{"formula": "Tl₅LaSe₄", "sg": "C2/m", "xc": "r²SCAN+rVV10", "per-atom electron population of the occupied Se(4p) states": 4.6, "occupied Se 4p band center relative to the valence band maximum [eV]": -1.98}
{"formula": "InSn2", "sg": "I4/mmm", "xc": "DFT-r2SCAN", "intraband plasma frequency [eV]": 9.62, "RMS Fermi velocity [×10⁵ m/s]": 14.3, "ρ_0 × λ [×10⁻¹⁶ Ω m²]": 7.89, "lowest plasma frequency ω_p [eV]": 9.33, "maximum plasma energy ħω_p [eV]": 9.75, "ρλ along the most favorable axis [×10⁻¹⁶ Ω m²]": 7.60}
{"formula": "Li₃Y₂ScS₆", "sg": "C2/m", "xc": "r²SCAN shifted to the HSE06 gap", "direct absorption onset at α = 1 μm⁻¹ [eV]": 3.80, "theoretical onset–gap separation (E_onset − E_gap) [eV]": 1.00, "direct absorption onset at α = 10 μm⁻¹ [eV]": 3.94, "coefficient of direct absorption for 589 nm light [per μm]": 0.00, "maximum theoretical PV efficiency for a 0.5-micrometer-thick absorber (direct absorption only) [%]": 0.4}
{"formula": "CsMgSbTe₃", "sg": "Cmc2₁", "xc": "r²SCAN+rVV10", "electric field gradient V_zz at Cs [×10²¹ V/m²]": 4.06, "EFG asymmetry parameter η at the Cs site": 0.17, "abs(C_Q) for Cs [MHz]": 0.337, "highest Cs NQR frequency [MHz]": 0.072, "electric field gradient V_zz at Mg [×10²¹ V/m²]": -0.67, "EFG asymmetry parameter η at the Mg site": 0.29}